First-principles data

Calculations on the surface reaction Cu(acac)2(ads) → Cu(CH₃C(O)CHC(CH₂)O)(acac)(ads) + H(ads) on Cu(111) (acac: acetylacetonate) with RPBE//rev-vdW-DF2 (remark: the reactant is unbound in this method, so this means little) yield a reaction barrier measured from the adsorbed reactant of 1.53 eV. With RPBE//rev-vdW-DF2, we obtain for the dissociation of an adsorbed C6 chain into 2 adsorbed CCC fragments on the Rh(211) surface (chain-C6: a chain of bare carbon atoms) a reaction barrier measured from the adsorbed reactant of 1.41 eV. With r2SCAN+rVV10//rev-vdW-DF2, we obtain for the decomposition of adsorbed BHN(C(CH₃)(NCH₃))(CH₃) to adsorbed N,N'-dimethylacetamidinate and adsorbed BH over Ru(0001) (Me-amd: N,N'-dimethylacetamidinate) (remark: the same calculation in rev-vdW-DF2 missed its lab check) a reaction barrier measured from the adsorbed reactant of 1.13 eV. Calculations on surface decomposition of SiI₂* to SiI* + I* on the Si termination of TiSi₂(111) in the C54 phase with RPBE//rev-vdW-DF2 yield a reaction barrier measured from the adsorbed reactant of 0.35 eV and an Ea,app (from the gas-phase reactant) of -1.00 eV.